1. orthorhombic C3CdN6Zn2 [No. 22]: r2SCAN+rVV10 change of the mean refractive index with pressure 7.62 10⁻³ per GPa, largest acousto-optic figure of merit for longitudinal sound 4.14 10⁻¹⁵ s³/kg, largest Brillouin figure n⁷p²/ρv 226.6 10⁻⁹ m² s/kg
2. tetragonal ordered PtTe0.5Se0.5 [No. 94]: hybrid DFT (HSE06) volume 21.9 Å³/atom
3. Sc4InGe3O4 [P-4m2], (001) surface: DFT (r2SCAN) surface energy 0.75 J/m2
4. TiV2Cu [P4/nmm]: DFT (r2SCAN) bulk modulus 129 GPa
5. LiCa3Al6O12 [Cmm2]: DFT (r2SCAN) energy of formation -3.12 eV/atom
6. monoclinic In2MgS2Se2 [No. 10]: r2SCAN+rVV10 volume 22.2 Å³/atom
7. monoclinic As12Ge5SiZn6 [No. 5]: DFT (r2SCAN) volume 22.4 Å³/atom
8. tetragonal ORb4(112) [No. 139]: r2SCAN+rVV10 work function 1.91 eV
9. tetragonal Co4Fe3Mn2 [No. 139]: DFT (r2SCAN) energy of formation -0.21 eV/atom
10. trigonal BaHf2N3 [No. 164]: DFT (r2SCAN) width of the hyperbolic range of photon energy 0.00 eV, chroma C* 24, lightness L* 38, redness a* 12, yellowness b* -21, least plasma energy over polarisations 2.24 eV
11. hexagonal C4TaTi2V [No. 194]: DFT (r2SCAN) net moment 0.00 μB/atom
12. CsTaB2O6 [Pmn21]: the Bethe-Salpeter equation (on r2SCAN's bands) binding energy of the lowest singlet exciton by the Bethe-Salpeter equation 0.947 eV, height of the first bright exciton above the lowest singlet 200 meV, separation of the lowest singlet from the first that isn't dark 22 meV, total oscillator strength of the first bright exciton 0.34 per nm³, best-polarised oscillator strength of the first bright exciton 1.0 per nm³, height of the lowest singlet exciton above the lowest triplet 224.3 meV
13. cubic LiMgPdSi [No. 216]: DFT (r2SCAN) bulk modulus 97 GPa
14. orthorhombic As2GeS(031) [No. 31]: r2SCAN+rVV10 (remark: may be polar) surface energy 0.50 J/m2
15. orthorhombic B2O9Sb4 [No. 59]: hybrid DFT (HSE06) computed band gap 4.13 eV
16. CuBS2 [I-42d]: r2SCAN+rVV10 net moment 0.00 μB/atom